Simulation summary

We ran r2SCAN + a Boltzmann size-effect model on hcp Mg (No. 194) ((10-10) top surface, current along [-12-10], single crystal with fully diffuse surfaces) and found that its thin-film resistivity at 295 K (5 nm thick) is 11.8 μΩ cm, its thin-film resistivity at 295 K (10 nm thick) is 8.59 μΩ cm and its thin-film resistivity at 295 K (20 nm thick) is 6.62 μΩ cm.
We ran scalar-relativistic r2SCAN on the Sc–La pair (neutral atoms, isolated) (lowest electronic state found, spin-unrestricted) (remark: spin-contaminated, so the true ground state's may differ) and found that its net number of unpaired spins (0.3 Å apart) is 0.00.
When a phosphorus atom occupying a nitrogen lattice site in wurtzite GaN (charge +1, spin 1/2, about C1 symmetry, nucleus: Ga with 3 N at 1.90 to 1.92 Å and 1 P at 2.29 Å, 2.29 Å from the atom with the most spin) is calculated with PBEsol on HSE06 geometries (remark: the isotropic part lacks core polarization), the isotropic ⁶⁹Ga hyperfine coupling a is -37.8 MHz and the axial ⁶⁹Ga hyperfine coupling b (A∥ = a + 2b) is 16.5 MHz.
We ran r2SCAN on r2SCAN+rVV10 geometries on a Mo atom (in CHCl3MoO2; bonded to 2 O and 3 Cl, and to O of the surface) of the adsorbed product of the step O-MoCl4* + HCOOH → O-MoCl3(O2CH)* + HCl (earlier: MoCl5 binds at O-H and loses Cl as HCl) on α-cristobalite SiO2(101) surface with 4.9 single silanol groups per nm² (coverage 0.61 per nm²) (remark: the product may have lower forms) and found that its Bader charge of Mo (ground state) is 2.31 e and its local spin moment of Mo (ground state) is 0.82 μB.
When CF3CF=CH2(g) dissociating to CF3CFCH(g) and H(g) (parent molecule: 2,3,3,3-tetrafluoropropene) is calculated with CCSD(T)//ωB97X-D3(BJ) (remark: not checked against measurements), the bond dissociation energy at 0 K is 4.93 eV.
When the reaction AlMe3 → AlMe2* + Me* (AlMe3 = trimethylaluminium) at a full inhibitor layer of aniline (bound by aniline → C6H6N* + ½ H2; 1.9 per nm²) on bare (0001) face of ruthenium (1.57 nm² cell, gas at 10 Pa) is calculated with transition-state theory on rev-vdW-DF2//r2SCAN+rVV10 (remark: not checked against measurements; the product can fall back, so it assumes a further step that takes 1 s; with estimated vibrations), the log10 of the net rate per site in s⁻¹, ignoring competing reactions (150 °C) is 2.7, the log10 of the net rate per site in s⁻¹, ignoring competing reactions (250 °C) is -0.6 and the log10 of the net rate per site in s⁻¹, ignoring competing reactions (350 °C) is -2.7.
When the reaction O-ZnEt* + H2O → O-Zn(OH)* + C2H6 (co-reactant's ligand exchange; following O-H* + ZnEt2 → O-ZnEt* + C2H6; the grafted Zn is bonded to one O and two OH of the surface) on hydroxylated β-Ga2O3(010) with a terminal-OH coverage of 5.8 per nm² and a bridging-OH coverage of 5.8 per nm² (1.37 nm² cell) is calculated with r2SCAN+rVV10 (remark: this method missed its lab check on barriers; the barrier may be largely the molecule's release from another site), the activation barrier (from the adsorbed state) is 0.58 eV, the transition-state energy (relative to the separated reactants) is -0.35 eV and the reverse barrier (from the adsorbed products) is 1.06 eV.
When the oxidative attack of H2O2 on the Si–Si bond of SiH2F–SiH3 (a cluster representing silicon) in water (3 further explicit waters, etchant at 1 mol/L, multistep oxidation) is calculated with r2SCAN-D4/SMD//B3LYP-D4 (remark: this method missed its lab check), the Gibbs energy barrier at 25 °C (largest rise from the reactants or any minimum reached first) is 38.5 kJ/mol and the log10 of the Eyring rate per bond in s⁻¹ (25 °C, 1 mol/L of etchant) is 6.0.
We ran DFT (PBEsol) on Rh self-diffusion along the coincidence interface of Rh(111) with Si-terminated 3C-SiC(111) (matched at 4:3 surface cells, rotated by 30°, SiC strained by 0.7% and 0.7%) (remark: the same calculation in r2SCAN missed its lab check; an idealized interface; may depend on the cell's width) and found that its formation energy of the Rh vacancy is 1.68 eV.
When the TS of the protolysis SiF4(g) + CH3OH(g) → SiF3OCH3(g) + HF(g) (singlet path) is calculated with ωB97X-D3(BJ), the H-F distance (forming bond) is 1.18 Å and the H-F Mayer bond order (forming bond) is 0.45.
We ran ωB97M-V/C-PCM//B3LYP-D4 on the aqueous reaction with reactants H2O2 and GeH(OH)(GeH3)2 and products H2O and GeH(OH)(GeH3)(OGeH3) (undissociated molecules at 1 mol/L in pure water, no explicit solvent) (remark: checked against only a few measurements) and found that its Gibbs energy of reaction at 25 °C is -362.1 kJ/mol.
We ran rev-vdW-DF2 on r2SCAN+rVV10 geometries on one Kr atom on free-standing pristine hexagonal bilayer SiO2 (remark: r2SCAN+rVV10 missed its lab check on the few such cases measured) and found that its adsorption energy (in its physisorption well, negative if bound) is -0.122 eV and its energy relative to the free gas (in its well within the opening) is 0.338 eV.